{"compound": "gas-phase ion-pair formation e⁻ + MoCpH(CO) → MoH(CO)⁺ + Cp⁻ + e⁻", "method": "ωB97M-V//ωB97X-D3(BJ)", "remark": "not checked against measurements", "thermochemical threshold Eth(0 K) [eV]": 9.17}